3R-molybdenum(IV) sulfide (R3m), atomically thin sheet, 4 layers / PBE+D2 (remark: doubtful) / electron affinity: 4.20 eV; vs measured: MoS2 (P63/mmc): electron affinity = 4 eV
chalcopyrite magnesium germanium phosphide, (110) slab, 6.2 Å film / SCAN / ionization energy: 5.52 eV
In3GaN4 (P-43m) / PET-OMat-S+D3(BJ) (machine-learned potential) / energy of mixing from InN and GaN in the F-43m structure: 28.58 meV/atom
α-bismuth, Sn substitutional, 3.12% Sn / PBE / lattice constant a: 4.563 Å / lattice constant c: 12.23 Å / mean distance from the doped site to its 3 nearest neighbours: 3.061 Å / change in volume per atom: -0.197 %
Sr2ZrTiO6 (I4/m), neutral antisite Zr on the Sr sublattice, 40-atom cell / PBE0 / calculated widest gap near the Fermi level: 3.252 eV / calculated gap between filled and empty levels: 1.829 eV / net spin moment of the cell: 2 μB / largest spin moment on one atom: 0.651 μB
NaSc3HgSb3As (R3m) / PBE / energy of formation: -0.36 eV/atom
In2Al2S5O (C2), (100) slab, 4.5 Å film / r2SCAN / ionization energy: 6.01 eV
spinel cobalt gallate, neutral Ga vacancy, 28-atom cell / PBE / mean outward shift of the defect site's first shell of neighbours: 0.183 Å / largest shift of a host atom: 0.215 Å
Cd3ZnSe2Te2 (P3m1), neutral Cd-on-Se antisite (next to 3 Cd and 1 Zn), 32-atom cell, from the pure elements / r²SCAN+D4 (remark: doubtful: it includes the strain energy of another functional's geometry) / defect formation energy: 3.87 eV
Ta4N5 (I4/m), (001) slab, 4.3 Å film / PBE (remark: doubtful: it includes the strain energy of another functional's geometry) / surface energy: 1.36 J/m2
VTaSe4 (P-6m2), neutral Ta vacancy, 24-atom cell / LDA / density of states within about 0.4 eV of the Fermi level: 0.617 states/eV per atom / spin polarisation near the Fermi level: -8.12 % / net spin moment of the cell: 2.482 μB / largest spin moment on one atom: 0.595 μB
ScAlN2 (P3m1), Zr substituting for Sc, 1 in 9 / PBE / lattice constant a: 3.342 Å / lattice constant c: 5.239 Å / mean distance from the doped site to its 4 nearest neighbours: 2.071 Å / change in volume per atom: 0.688 %
Co (Fm-3m), (110) surface, 5.0 Å film / r2SCAN / net moment: 1.88 μB/atom
YInN2 (P4/nmm), (100) slab, 5.2 Å film / PBE / surface energy: 1.90 J/m2
WSSe (P3m1), Cl at the S position (site 2 of 4), 1 in 12 / rev-vdW-DF2 (remark: doubtful) / net spin moment of the cell: 0.354 μB / largest spin moment on one atom: 0.067 μB
SnSi3 (C2/m), (100) slab, 6.6 Å film, hydrogen-capped / LAK / electron affinity: 3.23 eV